DFT results

Q: What does LDA give for Ta substituting for Y in YPtSn [P31m] (1 in 9) (remark: doubtful: it includes the strain energy of another functional's geometry)?
A: The substitution energy is 2.69 eV.

Task: estimate the GGA-PBEsol result for a germanium-for-palladium substitution (Ge_Pd) in kotulskite (PdTe) [P63/mmc, hexagonal] (1 in every 16 substituted) (remark: doubtful).
Answer: substitution energy 1.04 eV

Q: What does HSE give for a chlorine-for-fluorine substitution (Cl_F) in SrY2F8 [P4/mmm, tetragonal] (1 in every 24 substituted)?
A: The substitution energy is 2.66 eV.

Q: What does MS-PBEl give for Ru substituting for Co (site 1 of 3) in La2Co5B4 [Fmmm] (1 in 15) (remark: doubtful: it includes the strain energy of another functional's geometry)?
A: The substitution energy is -0.49 eV.

Task: estimate the r²SCAN+rVV10 result for Zn substituting for Ta in M-type LuTaO4 [C2/c] (1 in 4).
Answer: substitution energy 11.43 eV

Q: What does r²SCAN give for a bismuth-for-silicon substitution (Bi_Si) (next to 1 Rh, 1 Si and 7 Y) in Y3RhSi3 [P-1, triclinic] (1 in every 12 substituted)?
A: The substitution energy is 0.61 eV.

Q: What does GGA-PBEsol give for a lead-for-tantalum substitution (Pb_Ta) (next to 4 Mo and 4 W) in ordered TaW0.75Mo0.25 [Pmmm, orthorhombic] (1 in every 16 substituted)?
A: The substitution energy is 2.59 eV.

Q: What does PET-OMat-S (machine-learned potential) give for a silver-for-platinum substitution (Ag_Pt) in NbPtSi [Pnma, orthorhombic] (1 in every 8 substituted)?
A: The substitution energy is 2.15 eV.

Task: estimate the GGA-PBEsol result for a mercury-for-indium substitution (Hg_In) (site 1 of 2) in RbAcIn2Br6 [R3, rhombohedral] (1 in every 6 substituted).
Answer: substitution energy 1.29 eV

Task: estimate the MACE-MPA-0 (machine-learned potential) result for an aluminum-for-iron substitution (Al_Fe) (site 2 of 2) in MnFe6Ga [P-6m2, hexagonal] (1 in every 18 substituted).
Answer: substitution energy -0.65 eV

Task: estimate the LDA result for Br substituting for Te in Y5Te [P4/mmm] (1 in 4) (remark: doubtful: it includes the strain energy of another functional's geometry).
Answer: substitution energy 0.39 eV

Q: What does r²SCAN give for an osmium-for-iron substitution (Os_Fe) in Ba3RuFe2O9 [P-3m1, trigonal] (1 in every 4 substituted) (remark: doubtful)?
A: The substitution energy is 0.52 eV.